| formula | symmetry | case | method | remark | average outward breathing displacement of the defect's nearest neighbours [Å] | largest displacement of a host atom [Å] |
|---|---|---|---|---|---|---|
| CuFeCo4Se8 | I-4m2, No. 119 | neutral Fe on the Co site (Fe_{Co}), supercell size: 28 atoms | r2SCAN meta-GGA | not the ground state; doubtful: the cell may not be fully relaxed | 0.035 | 0.044 |
| PtSeTe | P-3m1, No. 164 | neutral Pt vacancy defect (Vac_{Pt}) (next to 6 Te), supercell size: 36 atoms | r2SCAN+D3(BJ) | - | -0.026 | 0.090 |
| CuTiZrS4 | Imma | neutral Ti vacancy, 28-atom cell | r2SCAN meta-GGA | - | 0.091 | 0.172 |
| Mn2ZnC | P63/mmc, No. 194 | neutral Mn on the Zn site (Mn_{Zn}), supercell size: 32 atoms | r2SCAN meta-GGA | - | 0.014 | 0.054 |
| WTi8CrC10 | C2/m, No. 12 | neutral Ti vacancy defect (Vac_{Ti}) (site 2 of 4), supercell size: 40 atoms | r2SCAN meta-GGA | - | 0.066 | 0.072 |
| RuCuZn2 | C2/m, No. 12 | neutral Zn on the Cu site (Zn_{Cu}), supercell size: 36 atoms | r2SCAN meta-GGA | - | 0.019 | 0.037 |
| Zr3Ru2Si4 | C2/m, No. 12 | neutral Si vacancy defect (Vac_{Si}) (9-fold site), supercell size: 27 atoms | r2SCAN meta-GGA | - | -0.026 | 0.202 |
| MgY2GeO6 | R-3, No. 148 | neutral Mg vacancy defect (Vac_{Mg}), supercell size: 40 atoms | r2SCAN meta-GGA | - | 0.080 | 0.302 |
| W3MoSe2Te6 | P-6m2 | neutral Te vacancy (site 1 of 3), 36-atom cell | r2SCAN+rVV10 | - | -0.222 | 0.259 |
| AgCu7 | Cmmm, No. 65 | neutral Cu vacancy defect (Vac_{Cu}) (site 3 of 3), supercell size: 32 atoms | r2SCAN meta-GGA | - | -0.025 | 0.198 |
| Fe7B3 | P63mc | neutral B-on-Fe antisite (site 1 of 3), 40-atom cell | r2SCAN meta-GGA | - | -0.115 | 0.210 |
| Ti5CrC2N4 | P1, No. 1 | neutral C vacancy defect (Vac_{C}) (next to 2 Cr and 4 Ti), supercell size: 24 atoms | r2SCAN meta-GGA | - | 0.063 | 0.094 |